| crystal | case | theory | remark | result |
|---|---|---|---|---|
| clean molybdenum (110) surface | bis(ethylbenzene)molybdenum adsorbed on a full inhibitor layer of trimethoxy(propyl)silane (bound by Si(nPr)(OMe)3 → SiC5H13O2* + CH2O* + ½ H2; 2.0 per nm²), less one molecule per cell,, 1.54 nm² cell | transition-state theory on r2SCAN+rVV10 | not checked against measurements; with estimated vibrations | Arrhenius activation energy of molecular desorption (250 °C) 1.56 eV; log10 of the prefactor of molecular desorption in s⁻¹ (250 °C) 19.1; log10 of the rate constant of molecular desorption in s⁻¹ (150 °C) 0.4; log10 of the rate constant of molecular desorption in s⁻¹ (250 °C) 4.0; log10 of the rate constant of molecular desorption in s⁻¹ (350 °C) 6.4 |
| amorphous Al2O3 with 7.2 OH per nm² | MoCl5 adsorbed on a full inhibitor layer of butanoic acid (bound by nPrCOOH + OH* → C4H7O2* + H2O; 4.5 per nm²), less one molecule per cell,, 1.11 nm² cell | transition-state theory on r2SCAN+rVV10 | not checked against measurements; one patch of a glass that a learned potential made; the reference layer relaxed to a lower form; the slab has a lower form; with estimated vibrations | Arrhenius activation energy of molecular desorption (400 °C) 1.45 eV; log10 of the prefactor of molecular desorption in s⁻¹ (400 °C) 17.2; log10 of the rate constant of molecular desorption in s⁻¹ (250 °C) 3.2; log10 of the rate constant of molecular desorption in s⁻¹ (400 °C) 6.3; log10 of the rate constant of molecular desorption in s⁻¹ (550 °C) 8.3 |